Simulation summary

Cr₂GaC MAX phase(101̄0) surface in P6₃/mmc, No. 194, 9.8-Å-thick slab; r2SCAN; net magnetic moment 0.81 μB per atom
CrFeNiCu in P4mm; PBEsol; net magnetic moment 0.61 μB per atom
La₃VO₆ in P6̄2m, No. 189; WC; net magnetic moment 0.20 μB per atom
AgCo3 in Pm-3m; PBE; net magnetic moment 1.31 μB per atom
FeCo₃ in C2/c, No. 15; PBEsol; net magnetic moment 1.81 μB per atom
MnAsO3 in R3m; rSCAN; net magnetic moment 0.80 μB per atom
NiCu(112̄0) surface in P6̄m2, No. 187, 8.6-Å-thick slab; PBEsol (remark: doubtful); net magnetic moment 0.19 μB per atom
γ-Ni(1 1 0) surface, 14.7-Å-thick slab; revPBE; net magnetic moment 0.66 μB per atom
Co, slab model of the (001) surface, roughly 12 Å in thickness, outermost Co sites occupied by Cu; PW91; net magnetic moment 1.15 μB per atom
CrMnTe₂(1 1 0) surface in P4/mmm, No. 123, 11.5-Å-thick slab; LDA; net magnetic moment 2.14 μB per atom
Ni3Fe in I4/mmm, (100) surface, 5.3 Å film; PBE; net magnetic moment 1.25 μB per atom
TiFeI₆ in R3, No. 146, nanosheet, 2-layer stack; r2SCAN+rVV10 (remark: doubtful); net magnetic moment 0.50 μB per atom